DFT results

r2SCAN+rVV10 with HSE06 band edges run on As2SO6 (P21212), Cl on O's site, site 4c at 0.12 0.09 0.37 finished: transition level (+1/−1) above Ev = 2.38 eV, transition level (+1/−1) below Ec = 3.41 eV
HSE run on beta-Mo2HfO8 (C2/c), F replacing O, site (0.09, 0.11, 0.58), multiplicity 8, Wyckoff letter f (remark: further charges may be stable) finished: donor level (+1/0) above Ev = 3.34 eV, donor level (+1/0) below Ec = 1.04 eV
HSE run on Zn4P6N12S (I-43m), As replacing S finished: double donor level (+2/+1) above Ev = 0.11 eV, double donor level (+2/+1) below Ec = 5.71 eV, donor level (+1/0) above Ev = 0.83 eV, donor level (+1/0) below Ec = 5.00 eV, acceptor level (0/−1) above Ev = 1.65 eV, acceptor level (0/−1) below Ec = 4.17 eV
r2SCAN with HSE06 band edges run on TaNdNaKO5 (P4/nmm), Ti replacing Ta (remark: 4f levels left out) finished: donor level (+1/0) above Ev = 0.76 eV, donor level (+1/0) below Ec = 4.21 eV, acceptor level (0/−1) above Ev = 1.10 eV, acceptor level (0/−1) below Ec = 3.87 eV